DFT results

r2SCAN meta-GGA predicts that a freestanding 1.47-nm-diameter nanowire oriented along the [100] direction of RuAl (ruthenium aluminide) (Pm-3m, No. 221) (38 atoms per repeat, as Al19Ru19) (remark: magnetic here, unlike the bulk, perhaps spuriously; functionals differ widely on its moments) has a density of states at the Fermi level of 0.684 states/(eV atom).

r2SCAN-D4//ωB97X-D3(BJ) predicts that electron-impact dissociative attachment of V(O)H gas forming VH and O⁻ (remark: not checked against measurements) has a reaction threshold energy from thermochemistry at 0 K of 4.97 eV.